Simulation summary

Within HSE06+D3, MgZn(OH)₄ (#164) is found to have a net magnetic moment of 0.00 μB/atom.
TiSiS (I4/mmm) was studied in DFT-PBEsol, where its net magnetic moment equals 0.00 μB/atom.
Within DFT-PBEsol, Ti₃In₄ (#127) is found to have a net magnetic moment of 0.00 μB/atom.
Within r2SCAN+rVV10, CsLiHf₂S₅ (#12) is found to have a net magnetic moment of 0.00 μB/atom.
Within r2SCAN+rVV10, Sr₄ON₂ (#166) is found to have a net magnetic moment of 0.00 μB/atom.
V₃RhH (#131) was studied in r2SCAN+rVV10, where its net magnetic moment equals 0.00 μB/atom.
Within DFT-r2SCAN, Ga2Al3SiSb4 (C2) is found to have a net magnetic moment of 0.00 μB/atom.
Within DFT-r2SCAN, FeO(OH) (#160) is found to have a net magnetic moment of 0.00 μB/atom.
Within r2SCAN+rVV10, MgNbC₂O₅ (#12) is found to have a net magnetic moment of 0.00 μB/atom.
Within HSE06+D3, tetragonal BiOI (P4/nmm) is found to have a net magnetic moment of 0.00 μB/atom.
CsAlSi (P4/nmm) was studied in DFT-r2SCAN, where its net magnetic moment equals 0.00 μB/atom.
BaAl(BO₃)F₂ (#190) was studied in DFT-r2SCAN, where its net magnetic moment equals 0.00 μB/atom.
Within DFT-r2SCAN, LiCu₂Sn (#194) is found to have a net magnetic moment of 0.00 μB/atom.
Within DFT-r2SCAN, NaZnBi (#129) is found to have a net magnetic moment of 0.00 μB/atom.
MgHgCd (#107) was studied in DFT-PBEsol, where its net magnetic moment equals 0.00 μB/atom.
Sr₂CoO₄ (#139) was studied in DFT-r2SCAN (remark: the magnetic order is undecided), where its net magnetic moment equals 0.29 μB/atom.